Simulation summary

compound & space group & case & theory & remark & result & measured \\
\hline
Sr3BSbN2 & P212121 & (113) surface & r2SCAN+rVV10 & - & surface energy 0.7 J/m² & - \\
Zr-Mn-Fe-Co compound Zr4Mn3Fe3Co2 & #166 & - & r²SCAN & - & mean energy of a set of vacancies 2.66 eV & - \\
antiperovskite Fe2Ni2N & #123 & - & r²SCAN & - & volume 11 Å³ per atom & - \\
K4PbI6 (potassium lead iodide) & #167 & hydrogen interstitial (H_i) & the study of a defect in DD-RSH-CAM (on r2SCAN+rVV10's structures) & - & defect's acceptor level by DD-RSH-CAM, above the valence-band top 2.48 eV; defect's deepest level by DD-RSH-CAM, from the nearer band edge 2.48 eV; interstitial hydrogen's donor level below the conduction-band bottom, by DD-RSH-CAM 2.58 eV & - \\
orthorhombic BiF3 & - & - & r²SCAN & - & density 7.94 g/cm³; energy above competing phases -319 meV/atom; cohesive energy 3.82 eV/atom & BiF3 (cubic D03 type, Fm-3m): density 8.73 g/cm³; BiF3 (phase not stated): cohesive energy 3.47 eV per atom (heats of formation) \\
Li-Mg-Ir-Ag compound LiMg2IrAg2 & #164 & (01-12)-oriented surface & r²SCAN & on (01−12), next to Ir & barrier to splitting gaseous CH4 in r2SCAN 0.86 eV; transition-state energy for splitting CH4 in r2SCAN 0.86 eV; energy of CH4's fragments side by side in r2SCAN 0.16 eV & - \\
Al3AsS3 (010) surface & #36 & - & r2SCAN+rVV10 & - & surface energy 0.6 J/m² & - \\
SnGe2O6 & P42/mnm & - & r2SCAN+U & - & volume 10 Å³ per atom & - \\
SrPb2Cd2S3F4 & C2 & (102) surface & r²SCAN & - & surface energy 0.5 J/m² & - \\
Na2Ca6Mn8H3Si15BO45 & #1 & - & r2SCAN+U & - & formation energy -2.8 eV per atom & - \\
Na3Lu4YAg2O10 & #166 & - & r²SCAN & - & volume 14 Å³ per atom & - \\
Ta7Sb2Se & #25 & - & r²SCAN & - & net magnetic moment 0.0 μB per atom & - \\
BiAl(BO3)2 & #148 & - & HSE & - & calculated least direct gap 5.79 eV & - \\
In2Te & Immm & - & GGA-PBEsol & - & density 5.97 g/cm³; states at Fermi level 0.31 per eV per atom & In2Te (phase not stated): density 6.47 g/cm³ \\
hexagonal Ho(OH)3 & - & - & r²SCAN & - & density 6.08 g/cm³; energy above competing phases -12 meV/atom & density 6.02 g/cm³ \\
Hf2N3H2 & C2/m & - & r2SCAN+D4 & - & bulk modulus 178 GPa & - \\
Cs2LiAlAs2 & Ibam & (010) surface & band alignment in G0W0 (on r2SCAN's bands) & - & ionisation energy by G0W0 2.25 eV; electron affinity by G0W0 at the most stable face -0.34 eV & - \\
Sc8Se3S4 & #12 & - & r²SCAN & - & formation energy -1.8 eV per atom & - \\
LaCoSi & P213 & - & r²SCAN & - & formation energy -0.6 eV per atom & - \\
BaPdAs (barium palladium arsenide) & #194 & (10-13)-oriented surface & r²SCAN & - & surface energy 0.8 J/m² & - \\
Cr2Te4O11 & #14 & neutral tellurium monovacancy (VTe) & r²SCAN & - & change of the net moment by a vacancy 0.00 μB & - \\
Ra2Fe2GeO7 & P21 & - & r2SCAN+U & - & net magnetic moment 0.0 μB per atom & - \\
RbBiO3 (rubidium bismuth oxide) & #148 & - & r²SCAN & - & formation energy -1.3 eV per atom & - \\
Ag4Hg4V3O12(AsO4) & C2 & - & r²SCAN & - & bulk modulus 61 GPa & - \\